First-principles data

MgPbS2 (space group R-3m); DFT-PBEsol (remark: without LO-TO splitting); highest Γ-point phonon frequency: 261 1/cm